## zinc-blende GaAs (space group F-43m), (110) surface, 10.1 Å film
r²SCAN results
ionisation energy: 5.2 eV
experimental value: ionisation energy 5.4 eV (single crystal, (110) face, cleaved surface, photoelectric yield spectra)

## BiCoTi (space group F-43m), (110) surface plane, 8.4 Å slab
LDA results
ionisation energy: 4.5 eV

## Ti2N2O (space group Cmc21), (010) surface plane, 12.1 Å slab
GGA-PBE results
ionisation energy: 4.6 eV

## ScAlN2 (space group Pmmn), (010) surface, 8.7 Å film
r²SCAN results
ionisation energy: 4.1 eV

## HfS2 (space group P63mc), isolated sheet, 2-layer
GGA-PBE results
ionisation energy: 6.5 eV

## chalcopyrite GaCuSe2, (110) surface plane, 8.0 Å slab
r2SCAN+D3(BJ) results
ionisation energy: 5.3 eV

## GeSi2N4 (space group P21/m), (010) surface plane, 5.9 Å slab
GGA-PBE results
ionisation energy: 6.0 eV

## GeSiO4 (space group Cmmm), (010) surface, 9.2 Å film
GGA-PBE results
ionisation energy: 7.7 eV

## ordered In0.75Ga0.25Se0.75Te0.25, isolated sheet
GGA-PBEsol results
remark: doubtful
ionisation energy: 5.7 eV

## hexagonal La2O2S (space group P-3m1), (10-11) surface plane, 6.2 Å slab
PBEsol+D3(BJ) results
ionisation energy: 4.8 eV

## orthorhombic SiP, isolated sheet, 2-layer
HSE06@PBE results
ionisation energy: 5.8 eV

## Zn2MgO3, slab cut parallel to the (010) plane, ~15 Å thick ({110} of the parent cubic lattice)
GGA-PBE results
ionisation energy: 6.1 eV

## B1 PbTe, (001) surface plane, 16.1 Å slab
HSE06 results
ionisation energy: 4.8 eV
experimental value: PbTe (Fm-3m): ionisation energy 5 eV (photoemission threshold)

## rutile GeO2 (space group P42/mnm), (100) surface, 11.1 Å film
r²SCAN results
ionisation energy: 8.8 eV

## Ga3As2Sb (space group I-4m2), (100) surface plane, 4.1 Å slab
GGA-PBEsol results
ionisation energy: 4.8 eV

## HfSSe, sheet
GGA-PBEsol results
ionisation energy: 5.7 eV

## ordered W0.5Mo0.5Se2 (space group Pm), isolated sheet, 2-layer
r2SCAN+rVV10 results
remark: doubtful
ionisation energy: 5.2 eV

## BiScSn2Sb2Te8, isolated sheet
optB88-vdW results
remark: doubtful
ionisation energy: 4.9 eV

## ordered Ge0.75Si0.25 (space group C2/m), (100) surface plane, H-passivated thin film, t = 19.5 Å
GGA-PBEsol results
ionisation energy: 4.4 eV

## MgZnO2 (space group Pmn21), (100) surface, 9.9 Å film
PBE0@PBE results
ionisation energy: 7.6 eV

## alpha-alane (AlH3), (11-20) surface plane, 11.2 Å slab
PBE0@PBE results
ionisation energy: 7.7 eV

## Sn3TiS7Se, isolated sheet
GGA-PBE results
ionisation energy: 6.5 eV

## ordered Hf0.5Ti0.5O2 (space group Pmma), (100) surface plane, 5.8 Å slab
GGA-PBEsol results
ionisation energy: 6.5 eV

## ordered Ga0.5Al0.5Te, neutral Al_Ga in a sheet, biaxial strain ε_∥ = -0.8%, cell size 36 atoms
optB88-vdW results
remark: doubtful
ionisation energy: 5.5 eV

## 1T-PtSe2 (space group P-3m1), isolated sheet, 1 monolayer
r2SCAN+rVV10 results
ionisation energy: 6.0 eV

## PbO (space group P4/nmm), isolated sheet, 4-layer
r2SCAN+rVV10 results
ionisation energy: 4.4 eV

## ordered Mg0.25Cd0.25Zn0.5S (space group R3m), (11-20) surface plane, 5.9 Å slab
GGA-PBEsol results
ionisation energy: 6.0 eV

## PdPtSe2S2 (space group Pc), isolated sheet, 1 monolayer
LDA results
remark: doubtful
ionisation energy: 5.9 eV

## Al2ScGa3N6 (space group P31m), (10-10) surface plane, 9.7 Å slab
GGA-PBE results
ionisation energy: 5.9 eV

## antifluorite Na2S (space group Fm-3m), (110) surface, 11.6 Å film
HSE06@PBE results
ionisation energy: 5.3 eV

## InCuO2 (space group P3m1), (11-20) surface plane, 6.9 Å slab
GGA-PBEsol results
ionisation energy: 4.7 eV

## ordered InAs0.75Sb0.25 (space group P3m1), (11-20) surface plane, 6.7 Å slab
PBE+D3(BJ) results
ionisation energy: 4.9 eV